Relaxed structures from a DFT study of C2H6 adsorbed on Ir(100)

They can include metastable forms and reference structures, such as a clean host or a free molecule. Learned potentials proposed many of the starting structures, and made any amorphous part.

A slab (C2H6Ir80), relaxed in rev-vdW-DF2 with the first 48 atoms held:
88
Lattice="10.9144 0 0 0 10.9144 0 0 0 25" pbc="T T F"
Ir 0 0 6
Ir 2.729 0 6
Ir 5.457 0 6
Ir 8.186 0 6
Ir 0 2.729 6
Ir 2.729 2.729 6
Ir 5.457 2.729 6
Ir 8.186 2.729 6
Ir 0 5.457 6
Ir 2.729 5.457 6
Ir 5.457 5.457 6
Ir 8.186 5.457 6
Ir 0 8.186 6
Ir 2.729 8.186 6
Ir 5.457 8.186 6
Ir 8.186 8.186 6
Ir 1.364 1.364 7.929
Ir 4.093 1.364 7.929
Ir 6.822 1.364 7.929
Ir 9.55 1.364 7.929
Ir 1.364 4.093 7.929
Ir 4.093 4.093 7.929
Ir 6.822 4.093 7.929
Ir 9.55 4.093 7.929
Ir 1.364 6.822 7.929
Ir 4.093 6.822 7.929
Ir 6.822 6.822 7.929
Ir 9.55 6.822 7.929
Ir 1.364 9.55 7.929
Ir 4.093 9.55 7.929
Ir 6.822 9.55 7.929
Ir 9.55 9.55 7.929
Ir 0 0 9.859
Ir 2.729 0 9.859
Ir 5.457 0 9.859
Ir 8.186 0 9.859
Ir 0 2.729 9.859
Ir 2.729 2.729 9.859
Ir 5.457 2.729 9.859
Ir 8.186 2.729 9.859
Ir 0 5.457 9.859
Ir 2.729 5.457 9.859
Ir 5.457 5.457 9.859
Ir 8.186 5.457 9.859
Ir 0 8.186 9.859
Ir 2.729 8.186 9.859
Ir 5.457 8.186 9.859
Ir 8.186 8.186 9.859
Ir 1.365 1.365 11.819
Ir 4.094 1.362 11.823
Ir 6.82 1.363 11.821
Ir 9.55 1.365 11.819
Ir 1.363 4.094 11.82
Ir 4.092 4.093 11.818
Ir 6.823 4.093 11.819
Ir 9.55 4.094 11.82
Ir 1.363 6.821 11.82
Ir 4.092 6.822 11.818
Ir 6.823 6.821 11.819
Ir 9.55 6.821 11.82
Ir 1.365 9.549 11.819
Ir 9.55 9.549 11.819
Ir 4.094 9.552 11.823
Ir 6.82 9.551 11.821
Ir 8.192 0 13.638
Ir 10.912 0 13.638
Ir 0.001 2.728 13.641
Ir 2.73 2.731 13.639
Ir 5.457 2.736 13.638
Ir 8.185 2.728 13.641
Ir 0 5.457 13.64
Ir 2.729 5.457 13.639
Ir 5.457 5.457 13.638
Ir 8.186 5.457 13.64
Ir 0.001 8.186 13.641
Ir 2.73 8.184 13.64
Ir 5.457 8.178 13.638
Ir 8.184 8.187 13.641
Ir 2.717 10.912 13.645
Ir 5.466 0.002 13.659
H 5.393 0.09 15.887
H 2.879 10.858 16.188
H 3.499 1.441 16.922
H 4.98 9.622 16.933
C 4.941 10.719 16.878
C 3.528 0.344 16.997
H 5.62 0.223 17.636
H 3.062 0.051 17.95

A slab (C2H6Ir80), relaxed in rev-vdW-DF2 with the first 48 atoms held:
88
Lattice="10.9144 0 0 0 10.9144 0 0 0 25" pbc="T T F"
Ir 0 0 6
Ir 2.729 0 6
Ir 5.457 0 6
Ir 8.186 0 6
Ir 0 2.729 6
Ir 2.729 2.729 6
Ir 5.457 2.729 6
Ir 8.186 2.729 6
Ir 0 5.457 6
Ir 2.729 5.457 6
Ir 5.457 5.457 6
Ir 8.186 5.457 6
Ir 0 8.186 6
Ir 2.729 8.186 6
Ir 5.457 8.186 6
Ir 8.186 8.186 6
Ir 1.364 1.364 7.929
Ir 4.093 1.364 7.929
Ir 6.822 1.364 7.929
Ir 9.55 1.364 7.929
Ir 1.364 4.093 7.929
Ir 4.093 4.093 7.929
Ir 6.822 4.093 7.929
Ir 9.55 4.093 7.929
Ir 1.364 6.822 7.929
Ir 4.093 6.822 7.929
Ir 6.822 6.822 7.929
Ir 9.55 6.822 7.929
Ir 1.364 9.55 7.929
Ir 4.093 9.55 7.929
Ir 6.822 9.55 7.929
Ir 9.55 9.55 7.929
Ir 0 0 9.859
Ir 2.729 0 9.859
Ir 5.457 0 9.859
Ir 8.186 0 9.859
Ir 0 2.729 9.859
Ir 2.729 2.729 9.859
Ir 5.457 2.729 9.859
Ir 8.186 2.729 9.859
Ir 0 5.457 9.859
Ir 2.729 5.457 9.859
Ir 5.457 5.457 9.859
Ir 8.186 5.457 9.859
Ir 0 8.186 9.859
Ir 2.729 8.186 9.859
Ir 5.457 8.186 9.859
Ir 8.186 8.186 9.859
Ir 1.364 1.364 11.818
Ir 4.093 1.364 11.818
Ir 6.824 1.365 11.823
Ir 9.548 1.365 11.823
Ir 1.365 4.095 11.819
Ir 4.093 4.094 11.819
Ir 6.822 4.091 11.821
Ir 9.549 4.091 11.821
Ir 1.365 6.822 11.82
Ir 4.092 6.822 11.82
Ir 6.82 6.821 11.819
Ir 9.551 6.821 11.819
Ir 1.365 9.549 11.819
Ir 4.092 9.549 11.819
Ir 6.821 9.551 11.819
Ir 9.551 9.551 11.819
Ir 0.003 0.001 13.639
Ir 2.729 0 13.639
Ir 5.455 0.001 13.639
Ir 0.006 2.728 13.638
Ir 2.728 2.728 13.638
Ir 5.45 2.728 13.638
Ir -0.001 5.456 13.641
Ir 2.729 5.457 13.64
Ir 5.458 5.456 13.641
Ir 8.186 5.463 13.638
Ir 0 8.187 13.641
Ir 2.729 8.186 13.64
Ir 5.458 8.187 13.641
Ir 8.186 8.183 13.638
Ir 8.184 10.903 13.647
Ir 8.188 2.738 13.658
H 8.289 2.654 15.91
H 8.117 0.136 16.132
H 9.603 0.718 16.919
H 6.884 2.225 16.92
C 7.981 2.179 16.882
C 8.505 0.757 16.971
H 8.393 2.83 17.667
H 8.184 0.262 17.9

A slab (C2H6Ir80), relaxed in rev-vdW-DF2 with the first 48 atoms held:
88
Lattice="10.9144 0 0 0 10.9144 0 0 0 25" pbc="T T F"
Ir 0 0 6
Ir 2.729 0 6
Ir 5.457 0 6
Ir 8.186 0 6
Ir 0 2.729 6
Ir 2.729 2.729 6
Ir 5.457 2.729 6
Ir 8.186 2.729 6
Ir 0 5.457 6
Ir 2.729 5.457 6
Ir 5.457 5.457 6
Ir 8.186 5.457 6
Ir 0 8.186 6
Ir 2.729 8.186 6
Ir 5.457 8.186 6
Ir 8.186 8.186 6
Ir 1.364 1.364 7.929
Ir 4.093 1.364 7.929
Ir 6.822 1.364 7.929
Ir 9.55 1.364 7.929
Ir 1.364 4.093 7.929
Ir 4.093 4.093 7.929
Ir 6.822 4.093 7.929
Ir 9.55 4.093 7.929
Ir 1.364 6.822 7.929
Ir 4.093 6.822 7.929
Ir 6.822 6.822 7.929
Ir 9.55 6.822 7.929
Ir 1.364 9.55 7.929
Ir 4.093 9.55 7.929
Ir 6.822 9.55 7.929
Ir 9.55 9.55 7.929
Ir 0 0 9.859
Ir 2.729 0 9.859
Ir 5.457 0 9.859
Ir 8.186 0 9.859
Ir 0 2.729 9.859
Ir 2.729 2.729 9.859
Ir 5.457 2.729 9.859
Ir 8.186 2.729 9.859
Ir 0 5.457 9.859
Ir 2.729 5.457 9.859
Ir 5.457 5.457 9.859
Ir 8.186 5.457 9.859
Ir 0 8.186 9.859
Ir 2.729 8.186 9.859
Ir 5.457 8.186 9.859
Ir 8.186 8.186 9.859
Ir 1.364 1.367 11.823
Ir 4.092 1.364 11.82
Ir 6.821 1.363 11.819
Ir 9.551 1.365 11.82
Ir 1.364 4.09 11.823
Ir 4.092 4.093 11.82
Ir 6.822 4.094 11.819
Ir 9.551 4.093 11.82
Ir 1.364 6.821 11.818
Ir 4.094 6.822 11.819
Ir 6.821 6.822 11.82
Ir 9.549 6.822 11.819
Ir 4.094 9.55 11.819
Ir 6.822 9.55 11.82
Ir 9.549 9.55 11.819
Ir 1.364 9.55 11.818
Ir 5.456 0.001 13.641
Ir 8.187 0.001 13.641
Ir 5.461 2.729 13.638
Ir 8.181 2.729 13.638
Ir 0.001 5.463 13.638
Ir 2.728 5.461 13.639
Ir 5.456 5.457 13.641
Ir 8.187 5.457 13.641
Ir 0 8.186 13.639
Ir 2.728 8.186 13.639
Ir 5.457 8.186 13.64
Ir 8.186 8.186 13.64
Ir 0.001 10.91 13.639
Ir 2.728 10.91 13.639
Ir 2.739 2.731 13.651
Ir 10.904 2.726 13.654
H 0.089 2.647 15.983
H 2.616 2.811 16.034
H 2.083 1.359 16.916
C 2.047 2.458 16.93
C 0.624 2.986 16.907
H 0.586 4.084 16.911
H 0.027 2.61 17.752
H 2.607 2.817 17.806

A slab (C2H6Ir80), relaxed in rev-vdW-DF2 with the first 48 atoms held:
88
Lattice="10.9144 0 0 0 10.9144 0 0 0 25" pbc="T T F"
Ir 0 0 6
Ir 2.729 0 6
Ir 5.457 0 6
Ir 8.186 0 6
Ir 0 2.729 6
Ir 2.729 2.729 6
Ir 5.457 2.729 6
Ir 8.186 2.729 6
Ir 0 5.457 6
Ir 2.729 5.457 6
Ir 5.457 5.457 6
Ir 8.186 5.457 6
Ir 0 8.186 6
Ir 2.729 8.186 6
Ir 5.457 8.186 6
Ir 8.186 8.186 6
Ir 1.364 1.364 7.929
Ir 4.093 1.364 7.929
Ir 6.822 1.364 7.929
Ir 9.55 1.364 7.929
Ir 1.364 4.093 7.929
Ir 4.093 4.093 7.929
Ir 6.822 4.093 7.929
Ir 9.55 4.093 7.929
Ir 1.364 6.822 7.929
Ir 4.093 6.822 7.929
Ir 6.822 6.822 7.929
Ir 9.55 6.822 7.929
Ir 1.364 9.55 7.929
Ir 4.093 9.55 7.929
Ir 6.822 9.55 7.929
Ir 9.55 9.55 7.929
Ir 0 0 9.859
Ir 2.729 0 9.859
Ir 5.457 0 9.859
Ir 8.186 0 9.859
Ir 0 2.729 9.859
Ir 2.729 2.729 9.859
Ir 5.457 2.729 9.859
Ir 8.186 2.729 9.859
Ir 0 5.457 9.859
Ir 2.729 5.457 9.859
Ir 5.457 5.457 9.859
Ir 8.186 5.457 9.859
Ir 0 8.186 9.859
Ir 2.729 8.186 9.859
Ir 5.457 8.186 9.859
Ir 8.186 8.186 9.859
Ir 1.365 1.364 11.82
Ir 4.091 1.364 11.819
Ir 6.821 1.365 11.818
Ir 9.551 1.364 11.819
Ir 1.364 4.092 11.819
Ir 4.094 4.093 11.82
Ir 6.822 4.095 11.823
Ir 9.549 4.093 11.82
Ir 1.365 6.823 11.819
Ir 4.094 6.822 11.82
Ir 6.822 6.819 11.823
Ir 9.549 6.821 11.82
Ir 6.822 9.55 11.818
Ir 1.364 9.551 11.82
Ir 4.092 9.551 11.819
Ir 9.552 9.551 11.819
Ir 0 0 13.64
Ir 2.729 0 13.64
Ir 5.457 0 13.639
Ir 8.185 0 13.639
Ir 2.729 2.729 13.641
Ir 5.458 2.725 13.639
Ir 8.185 2.723 13.638
Ir 10.913 2.729 13.641
Ir 0.004 5.457 13.638
Ir 2.725 5.457 13.638
Ir -0.001 8.185 13.641
Ir 2.73 8.185 13.641
Ir 5.458 8.191 13.639
Ir 8.185 8.191 13.639
Ir 5.447 5.455 13.651
Ir 8.196 5.46 13.653
H 5.574 5.387 16.032
H 8.101 5.545 15.984
H 7.599 4.107 16.908
C 7.565 5.206 16.907
C 6.143 5.737 16.928
H 6.11 6.836 16.918
H 5.581 5.378 17.803
H 8.161 5.578 17.754

A slab (C2H6Ir80), relaxed in rev-vdW-DF2 with the first 48 atoms held:
88
Lattice="10.9144 0 0 0 10.9144 0 0 0 25" pbc="T T F"
Ir 0 0 6
Ir 2.729 0 6
Ir 5.457 0 6
Ir 8.186 0 6
Ir 0 2.729 6
Ir 2.729 2.729 6
Ir 5.457 2.729 6
Ir 8.186 2.729 6
Ir 0 5.457 6
Ir 2.729 5.457 6
Ir 5.457 5.457 6
Ir 8.186 5.457 6
Ir 0 8.186 6
Ir 2.729 8.186 6
Ir 5.457 8.186 6
Ir 8.186 8.186 6
Ir 1.364 1.364 7.929
Ir 4.093 1.364 7.929
Ir 6.822 1.364 7.929
Ir 9.55 1.364 7.929
Ir 1.364 4.093 7.929
Ir 4.093 4.093 7.929
Ir 6.822 4.093 7.929
Ir 9.55 4.093 7.929
Ir 1.364 6.822 7.929
Ir 4.093 6.822 7.929
Ir 6.822 6.822 7.929
Ir 9.55 6.822 7.929
Ir 1.364 9.55 7.929
Ir 4.093 9.55 7.929
Ir 6.822 9.55 7.929
Ir 9.55 9.55 7.929
Ir 0 0 9.859
Ir 2.729 0 9.859
Ir 5.457 0 9.859
Ir 8.186 0 9.859
Ir 0 2.729 9.859
Ir 2.729 2.729 9.859
Ir 5.457 2.729 9.859
Ir 8.186 2.729 9.859
Ir 0 5.457 9.859
Ir 2.729 5.457 9.859
Ir 5.457 5.457 9.859
Ir 8.186 5.457 9.859
Ir 0 8.186 9.859
Ir 2.729 8.186 9.859
Ir 5.457 8.186 9.859
Ir 8.186 8.186 9.859
Ir 1.365 1.364 11.82
Ir 4.093 1.367 11.823
Ir 6.82 1.365 11.82
Ir 9.55 1.363 11.819
Ir 1.366 4.093 11.82
Ir 4.093 4.09 11.823
Ir 6.82 4.093 11.82
Ir 9.55 4.094 11.819
Ir 1.363 6.822 11.819
Ir 4.093 6.821 11.818
Ir 6.823 6.822 11.819
Ir 9.55 6.822 11.82
Ir 1.363 9.55 11.819
Ir 6.823 9.549 11.819
Ir 9.55 9.549 11.82
Ir 4.093 9.55 11.818
Ir 0.001 0.001 13.641
Ir 8.185 0.001 13.641
Ir 8.19 2.729 13.638
Ir 10.91 2.729 13.638
Ir 0.001 5.457 13.641
Ir 2.729 5.462 13.639
Ir 5.457 5.462 13.639
Ir 8.185 5.457 13.641
Ir 0 8.186 13.64
Ir 2.729 8.186 13.639
Ir 5.457 8.186 13.639
Ir 8.186 8.186 13.64
Ir 2.729 10.909 13.638
Ir 5.456 10.91 13.639
Ir 2.718 2.731 13.653
Ir 5.468 2.726 13.652
H 5.35 2.64 16.019
H 2.825 2.811 15.995
H 3.325 1.363 16.904
C 3.367 2.461 16.91
C 4.792 2.983 16.925
H 4.832 4.082 16.925
H 5.36 2.611 17.791
H 2.78 2.831 17.765
